Simulation summary

Compound; Space group; System; Method; Calculated band gap [eV]
FrLi2As; -; (010) surface slab, approximately 14 Å thick, indexed in the ordered unit cell, with Na on the outermost Li sites; HSE06; 0.6
tetragonal Ni3InAl2; P4/mmm, No. 123; (110) face, 6.2 Å thick film; r²SCAN+rVV10; 0.0